Simulation summary

Q: What does r2SCAN meta-GGA give for a vanadium substitutional on Al in alpha-alumina (R3̄c) (neutral defect with 2 unpaired electrons)?
A: The V displacement from the ideal lattice site is 0.02 Å.